DFT results

Ba2In4Sn3Ge (space group P-4m2) by r2SCAN meta-GGA => partial DOS of Ba 5d states at E$_F$ per eV and Ba atom 0.25, partial DOS of In 5s states at E$_F$ per eV and In atom 0.096, partial DOS of In 5p states at E$_F$ per eV and In atom 0.22, partial DOS of Sn 5s states at E$_F$ per eV and Sn atom 0.047, partial DOS of Sn 5p states at E$_F$ per eV and Sn atom 0.24, partial DOS of Ge 4s states at E$_F$ per eV and Ge atom 0.052
trigonal La2 P3 Sc1 (space group P-3m1, no. 164) by r2SCAN meta-GGA => solar energy absorption of an opaque layer 63 %, visible light transmittance of a 10 nm film 41 %, width of the hyperbolic frequency range 0.00 eV, average interband contribution to Im(ε) in the 800–2500 nm range 9.5
rhombohedral Np3 Rb4 S8 Y1 (space group R-3m, no. 166), recoil-free γ-ray resonance absorption by neptunium-237 by r²SCAN+rVV10 => neptunium isomer shift referenced to NpAl$_2$ 22 mm/s
BaSrPdAl (space group R3m) by r²SCAN+rVV10 => average Ba Bader charge 0.86 e, average Sr Bader charge 0.87 e, average Pd Bader charge -2.27 e, average Al Bader charge 0.53 e
monoclinic Ba5 O6 Y1 (space group C2/m, no. 12) by r2SCAN meta-GGA => position of the reflectivity dip 670 nm, R at the reflectance dip 1 %
tetragonal Cu1 Ge4 La2 Mn3 (space group P-4m2, no. 115) by r2SCAN meta-GGA => maximum sphere-projected spin moment 3.74 μB
monoclinic Br6 Sr1 U1 (space group C2/c, no. 15) by r²SCAN+rVV10 => energy above the convex hull 38 meV/atom, cohesive energy of the solid 3.98 eV atom⁻¹, mass density 4.43 g/cm³, formation enthalpy with spin-orbit coupling -1.876 eV atom⁻¹
Pr2Al3Ge4 (space group Cmce) by r2SCAN meta-GGA => average Pr Bader charge 1.44 e, average Al Bader charge 1.35 e, average Ge Bader charge -1.74 e
monoclinic Ag3 Am1 F7 (space group Cm, no. 8) by r2SCAN meta-GGA => ΔH$_f$ -2.24 eV atom⁻¹
tetragonal Ga2 Ta1 Zn1 (space group P4/mmm, no. 123) by r2SCAN meta-GGA => 400–700 nm absorption cross section per volume of a sphere in water in the small-particle limit 17 μm²/μm³, 700–1350 nm absorption cross section per volume of a sphere in water in the small-particle limit 5.1 μm²/μm³
MgPd14Au (space group Amm2) by r2SCAN meta-GGA => mean atomic volume 15.2 A^3/atom
Y2Rh2Ag (space group P4/mbm) by r2SCAN meta-GGA => shear modulus 30.9 GPa, elastic modulus (E) 84.4 GPa, Poisson's ratio σ 0.37, mass density 8.04 g/cm³, incompressibility K 106 GPa, universal anisotropic index 0.30
RbSrTmBr6 (space group P-31c) by r²SCAN+rVV10 => ΔH$_f$ -2.19 eV atom⁻¹
orthorhombic Cu1 Sb2 Zn1 (space group Amm2, no. 38) by r2SCAN meta-GGA => average volume of copper atoms by Bader partitioning 15.4 Å³, average volume of zinc atoms by Bader partitioning 15.2 Å³, average volume of antimony atoms by Bader partitioning 29.2 Å³
monoclinic Co1 Fe1 S4 (space group P2$_1$/c, no. 14) by r2SCAN meta-GGA => Fermi-level density of states 0.25 per eV per atom
YSc2Ag (space group Pnma) by r2SCAN meta-GGA => average Y Bader charge 1.19 e, average Sc Bader charge 0.63 e, average Ag Bader charge -2.44 e
Ni5AgZn6 (space group Cmmm) by r2SCAN meta-GGA => 3d orbital population per Ni atom (occupied states) 9.1, mean energy of the filled nickel 3d states measured from the Fermi level -1.76 eV, 4d orbital population per Ag atom (occupied states) 9.8, mean energy of the filled silver 4d states measured from the Fermi level -5.82 eV, 3d orbital population per Zn atom (occupied states) 10, mean energy of the filled zinc 3d states measured from the Fermi level -7.56 eV
triclinic C$_{30}$H$_{26}$N$_4$S$_4$ (space group P-1, no. 2) by r²SCAN+rVV10 shifted to the HSE06 gap => long-wavelength index of refraction 1.90, ion-clamped dielectric constant 3.59, real part of the complex refractive index at 589 nm 1.96, birefringence in the long-wavelength limit 0.223, 589 nm birefringence 0.262, V-number 18
orthorhombic Ir1 Nb1 Ni1 Ru1 (space group Pmmm, no. 47) by r2SCAN meta-GGA => average volume of niobium atoms by Bader partitioning 11.6 Å³, average volume of nickel atoms by Bader partitioning 11.2 Å³, average volume of ruthenium atoms by Bader partitioning 15.0 Å³, average volume of iridium atoms by Bader partitioning 17.6 Å³
orthorhombic Ir1 Ni3 Y4 (space group Pmm2, no. 25), recoil-free γ-ray resonance absorption by iridium-193 by r2SCAN meta-GGA => δ$_{IS}$ (Ir, rel. to Ir metal) 2.38 mm/s
orthorhombic O4 Pt1 Sn1 (space group Cmmm, no. 65) by HSE06 hybrid DFT => calculated minimum direct energy gap 1.44 eV, calculated band gap with SOC 1.64 eV, calculated lowest direct bandgap including spin-orbit interaction 1.64 eV
tetragonal Cl5 H8 N1 (space group I4$_1$/a, no. 88) by HSE06 hybrid DFT => calculated band-gap energy 6.96 eV
trigonal Li2 Mn1 N2 (space group P-3m1, no. 164) by r2SCAN meta-GGA => first-neighbor distance r(Li–N) 1.91 Å, first-neighbor distance r(Mn–N) 2.04 Å
monoclinic Al11 Mg1 Rh1 (space group C2/m, no. 12) by r2SCAN meta-GGA => ħω_p 5.85 eV, r.m.s. Fermi speed 7.59 ×10⁵ m/s, ρ$_{0λ}$ product 11.7 ×10⁻¹⁶ Ω m², minimum plasma energy ħω_p 4.94 eV, plasma frequency along the direction where it is highest 6.62 eV, figure of merit ρλ along the optimal transport axis 9.45 ×10⁻¹⁶ Ω m²
MgPd4Au (space group Cmmm) by r2SCAN meta-GGA => interband ε$_2$ at 3 eV 9.9, interband ε$_2$ at 5 eV 5.0
monoclinic Ag1 Br6 Mg2 Rb1 (space group C2/c, no. 15) by r²SCAN+rVV10 => energy above the convex hull 107 meV/atom, cohesive energy of the solid 3.07 eV atom⁻¹, mass density 3.60 g/cm³
KMgGaF6 (space group Imma) by r2SCAN meta-GGA => hole effective mass along [100] 2.9 m₀, m$_h$* along c 16 m₀, b-axis hole effective mass 21 m₀
tetragonal Nb6 Pd1 Pt1 (space group I4/mmm, no. 139) by r2SCAN meta-GGA => 400–700 nm absorption cross section per volume of a sphere in water in the small-particle limit 12 μm²/μm³, 700–1350 nm absorption cross section per volume of a sphere in water in the small-particle limit 3.0 μm²/μm³
rhombohedral At1 Cl6 Cs1 (space group R-3m, no. 166) by r²SCAN+rVV10 => mean atomic volume 31.9 A^3/atom
KNaMgTe2 (space group I-4m2) by r²SCAN+rVV10 => energy above the convex hull 65 meV/atom, cohesive energy of the solid 2.87 eV atom⁻¹, mass density 3.42 g/cm³, formation enthalpy with spin-orbit coupling -1.087 eV atom⁻¹
hexagonal Er1 Li1 Sn1 (space group P6$_3$mc, no. 186) by r2SCAN meta-GGA => real part of the dielectric constant at a wavelength of 633 nm 2.4, imaginary part of the dielectric constant at a wavelength of 633 nm 26
Ca2Mn3O8 (space group C2/m) by r²SCAN+U => opposite-spin valence band edge below the VBM 0.33 eV, conduction band edge splitting ΔE$_c$ between spin channels 0.67 eV